DFT results

| formula | system | method | remark | result |
|---|---|---|---|---|
| clean Si(001)-2×1, strained by −1.5% in its plane | reaction Si2H6(g) → SiH3* + SiH3* (dissociative adsorption; the two halves go to facing atoms of two dimer rows) at whichever two nearby dimer atoms give the lowest path (bare Si and bare Si), 2.29 nm² cell | transition-state theory on HSE06-D3(BJ)//r²SCAN+rVV10 | r2SCAN+rVV10 missed its lab check on barriers; a state with two lone dangling bonds may have a lower, spin-polarized form | log10 of the rate of crossing the barrier in s⁻¹ (from the gas at 1 Torr, per free site, 400 °C) 4.1; log10 of the rate of crossing the barrier in s⁻¹ (from the gas at 1 Torr, per free site, 600 °C) 3.7; log10 of the rate of crossing the barrier in s⁻¹ (from the gas at 1 Torr, per free site, 800 °C) 3.4; log10 of the rate of crossing the barrier in s⁻¹ (from the gas at 1 Torr, per free site, 1000 °C) 3.3; log10 of the rate constant of crossing the barrier in s⁻¹ (from the adsorbed state, 400 °C) 8.9; log10 of the rate constant of crossing the barrier in s⁻¹ (from the adsorbed state, 600 °C) 9.7 |
| α-cristobalite SiO$_2$(101) surface with 4.9 single silanols/nm² | etch step (*O)2SiF2 + HBr(g) → (*O)SiBrF2 + *OH (HBr breaking the Si-O back bond; once the site has reacted with 1 HF), 1.63 nm² surface cell | transition-state theory on RPBE//r²SCAN+rVV10 | r2SCAN+rVV10 missed its lab check on barriers | log10 of the rate of crossing the barrier in s⁻¹ (from the gas at 1 Torr, per free site, 25 °C) -23.8; log10 of the rate of crossing the barrier in s⁻¹ (from the gas at 1 Torr, per free site, 250 °C) -12.8; log10 of the rate of crossing the barrier in s⁻¹ (from the gas at 1 Torr, per free site, 600 °C) -6.9 |